Calculations on the transition state for protolytic elimination of HF from RhF6 + (CH3)3CNH2 to form Rh((CH3)3CNH)F5 in the gas phase (quartet (S = 3/2) route) with ωB97X-D3(BJ) yield a H-F distance (forming bond) of 0.97 Å and a H-F Mayer bond order (forming bond) of 0.86.
With ωB97X-D3(BJ), we obtain for the gas-phase protonolysis TS for IrF5I + HI → IrF4I2 + HF (quartet path, step 2 of 2) a H-F distance (bond that the reaction forms) of 0.95 Å and a H-F Mayer bond order (bond that the reaction forms) of 0.89.
Calculations on the pre-reactive complex for the protonolysis reaction RuOF4 + H2O2 → RuO(OOH)F3 + HF in the gas phase (singlet spin state) with ωB97X-V yield a H-F distance (bond that the reaction forms) of 1.91 Å and a H-F Mayer bond order (bond that the reaction forms) of 0.04.